DFT results

Q: What does r2SCAN meta-GGA give for a Cl-on-S substitution (ClS) (next to 3 Cr and 1 Mg) in Mg2InCr3S8 in R-3m, no. 166 (1 in 16) (remark: not the ground state)?
A: The unit cell dimension a is 7.319 angstrom, the c is 18.12 angstrom, the mean distance between the dopant and its 4 nearest neighbours is 2.642 angstrom and the change in average atomic volume is 1.371 %.

Q: What does r2SCAN meta-GGA give for Sc4BiS2 in P21/m, no. 11?
A: The unit cell dimension a is 3.847 angstrom, the b-axis lattice constant is 12.44 angstrom and the c is 6.395 angstrom.

Task: estimate the r2SCAN meta-GGA result for Sr3PtSn3 in P-1, no. 2.
Answer: unit cell dimension a 4.820 angstrom, b-axis lattice constant 6.388 angstrom and c 15.10 angstrom

Task: estimate the r2SCAN meta-GGA result for a Re-on-Ge substitution (ReGe) in Ag2CdGeS4 in Pmn21, no. 31 (1 in 4).
Answer: unit cell dimension a 7.830 angstrom, b-axis lattice constant 7.078 angstrom, c 6.652 angstrom, mean distance between the dopant and its 4 nearest neighbours 2.243 angstrom and change in average atomic volume 0.227 %

Task: estimate the r2SCAN meta-GGA result for HfSn3O8 in P2, no. 3.
Answer: unit cell dimension a 4.800 angstrom, b-axis lattice constant 5.733 angstrom and c 5.224 angstrom

Q: What does r2SCAN meta-GGA give for a Ga-on-Ge substitution (GaGe) in Ca2GeO4 in Fddd, no. 70 (1 in 6)?
A: The unit cell dimension a is 6.304 angstrom, the b-axis lattice constant is 10.18 angstrom, the c is 12.21 angstrom, the mean distance between the dopant and its 4 nearest neighbours is 1.837 angstrom and the change in average atomic volume is 0.391 %.

Q: What does r2SCAN meta-GGA give for Cl substituting for O (next to 1 Hf and 2 Sn) in HfSnO4 in Pmmm (6.25% Cl)?
A: The unit cell dimension a is 3.251 angstrom, the b-axis lattice constant is 6.803 angstrom, the c is 7.107 angstrom, the mean distance between the dopant and its 3 nearest neighbours is 2.422 angstrom and the change in average atomic volume is 6.072 %.

Task: estimate the r2SCAN meta-GGA result for P substituting for As (5-fold site) in La2Pd4GeAs3 in C222 (1 in 9).
Answer: unit cell dimension a 6.194 angstrom, b-axis lattice constant 6.214 angstrom, c 10.11 angstrom, mean distance between the dopant and its 5 nearest neighbours 2.429 angstrom and change in average atomic volume -0.678 %

Q: What does r2SCAN meta-GGA give for a Sn-on-Zr substitution (SnZr) in Pb3Zr2TiO9 in Cm, no. 8 (1 in 6)?
A: The unit cell dimension a is 5.753 angstrom, the b-axis lattice constant is 17.25 angstrom, the c is 4.210 angstrom, the mean distance between the dopant and its 6 nearest neighbours is 2.071 angstrom and the change in average atomic volume is -0.761 %.

Task: estimate the r2SCAN meta-GGA result for Pb substituting for In in Mg2RuIn in P63/mmc (1 in 8).
Answer: unit cell dimension a 4.624 angstrom, c 8.389 angstrom, mean distance between the dopant and its 3 nearest neighbours 2.671 angstrom and change in average atomic volume 0.591 %

Q: What does r2SCAN meta-GGA give for TiAgCuAl9 in P4mm?
A: The unit cell dimension a is 3.917 angstrom and the c is 12.21 angstrom.

Q: What does r2SCAN meta-GGA give for Fe6Pt2PdNi in P4mm, no. 99?
A: The unit cell dimension a is 2.724 angstrom and the c is 17.56 angstrom.

Q: What does HSE06 hybrid DFT give for monoclinic GeO2?
A: The unit cell dimension a is 7.332 angstrom, the b-axis lattice constant is 4.319 angstrom, the c is 5.311 angstrom, the theoretical density is 6.335 g/cc, the mean NN distance is 1.864 angstrom and the ∠(a, c) of the conventional cell is 101.9 degrees.
Experimentally, GeO2 (phase not stated) has a density of 4.28 g/cm³.

Task: estimate the r2SCAN+D3(BJ) result for Sb substituting for As in AsP3 in Cm (1 in 12) (remark: doubtful).
Answer: unit cell dimension a 10.80 angstrom and change in average atomic volume 0.654 %

Q: What does r2SCAN meta-GGA give for In2Ga2P3Sb in P3m1, no. 156?
A: The unit cell dimension a is 4.108 angstrom and the c is 13.73 angstrom.

Task: estimate the r2SCAN meta-GGA result for a Pd-on-Ni substitution (PdNi) in Ru3NiAl4 in Pmmm, no. 47 (1 in 4).
Answer: unit cell dimension a 3.018 angstrom, b-axis lattice constant 4.149 angstrom, c 8.331 angstrom, mean distance between the dopant and its 14 nearest neighbours 2.752 angstrom and change in average atomic volume 0.951 %

Task: estimate the r2SCAN meta-GGA result for Cd7S2Se3Te2 in Cm, no. 8.
Answer: unit cell dimension a 7.566 angstrom, b-axis lattice constant 4.368 angstrom and c 25.15 angstrom

Q: What does GGA-PBEsol give for Ru2IrCo in P-6m2?
A: The unit cell dimension a is 2.669 angstrom and the c is 16.66 angstrom.

Task: estimate the HSE06 hybrid DFT result for Al7P2As5 in I-4m2.
Answer: unit cell dimension a 3.977 angstrom and c 39.32 angstrom

Task: estimate the HSE06 hybrid DFT result for trigonal Na3InCl6.
Answer: unit cell dimension a 6.955 angstrom and c 12.53 angstrom

Q: What does r2SCAN meta-GGA give for RbK2TeH in P4/mmm, no. 123?
A: The unit cell dimension a is 5.407 angstrom and the c is 5.504 angstrom.

Q: What does r2SCAN meta-GGA give for KRhF6 in R-3m, no. 166?
A: The unit cell dimension a is 7.491 angstrom, the c is 7.190 angstrom, the theoretical density is 3.649 g/cc, the mean NN distance is 1.989 angstrom and the minimum distance between any two atoms is 1.872 angstrom.

Task: estimate the r2SCAN+D3(BJ) result for Bi substituting for Te (site 1 of 4) in Zr2TaNbTe8 in P-3m1 (1 in 24).
Answer: unit cell dimension a 3.834 angstrom, c 26.94 angstrom, mean distance between the dopant and its 3 nearest neighbours 2.924 angstrom and change in average atomic volume -0.458 %

Q: What does r2SCAN meta-GGA give for Ga substituting for Pt (site 2 of 5) in Pt5Cu7 in P3m1 (6.67% Ga)?
A: The unit cell dimension a is 2.687 angstrom, the c is 25.52 angstrom, the mean distance between the dopant and its 12 nearest neighbours is 2.662 angstrom and the change in average atomic volume is -0.226 %.

Q: What does r2SCAN meta-GGA give for NbB2 in P63/mmc?
A: The unit cell dimension a is 3.053 angstrom, the c is 14.67 angstrom, the theoretical density is 6.422 g/cc, the mean NN distance is 1.960 angstrom and the mean B–neighbor distance (3 nearest neighbors) is 1.807 angstrom.
Experimentally, NbB2 (hexagonal, P6/mmm) has a density of 6.98 g/cm³.

Q: What does r2SCAN meta-GGA give for a W-on-As substitution (WAs) in tetragonal ADA (H6AsNO4) (1 in 4)?
A: The unit cell dimension a is 7.795 angstrom, the c is 7.885 angstrom, the mean distance between the dopant and its 4 nearest neighbours is 1.781 angstrom and the change in average atomic volume is 6.825 %.

Q: What does r2SCAN meta-GGA give for a P-on-C substitution (P(C)) (next to 3 Ti and 3 Zr) in Zr2Ti2VC5 in R-3m, no. 166 (1 in 20)?
A: The unit cell dimension a is 3.182 angstrom, the c is 38.65 angstrom, the mean distance between the dopant and its 6 nearest neighbours is 2.399 angstrom and the change in average atomic volume is 2.312 %.

Task: estimate the r2SCAN meta-GGA result for In2Ga4As5Sb in Pm.
Answer: unit cell dimension a 7.241 angstrom, b-axis lattice constant 4.155 angstrom and c 10.22 angstrom

Task: estimate the r2SCAN meta-GGA result for a Zn-on-Ga substitution (ZnGa) (site 2 of 2) in In3Ga2As4Sb in R3m, no. 160 (1 in 8).
Answer: unit cell dimension a 4.238 angstrom, c 52.71 angstrom, mean distance between the dopant and its 4 nearest neighbours 2.509 angstrom and change in average atomic volume -0.579 %

Q: What does r2SCAN meta-GGA give for an Y-on-Zr substitution (YZr) in ZrIrIn5 in P4/mmm, no. 123 (1 in 4)?
A: The unit cell dimension a is 4.589 angstrom, the c is 7.341 angstrom, the mean distance between the dopant and its 14 nearest neighbours is 3.273 angstrom and the change in average atomic volume is 1.180 %.

Task: estimate the r2SCAN meta-GGA result for InGa5Sb6 in R3, no. 146.
Answer: unit cell dimension a 7.569 angstrom and c 21.63 angstrom

Task: estimate the HSE06 hybrid DFT result for Lu substituting for Sc in ScIn2AlO6 in C2/m (1 in 4).
Answer: unit cell dimension a 9.304 angstrom, b-axis lattice constant 5.480 angstrom, c 5.182 angstrom, mean distance between the dopant and its 6 nearest neighbours 2.182 angstrom and change in average atomic volume 1.614 %